Calculations on IrMgNd4 [F-43m] with DFT-r2SCAN yield an average QTAIM charge of Nd of 0.76 e, an average QTAIM charge of Mg of -0.67 e and an average QTAIM charge of Ir of -2.34 e.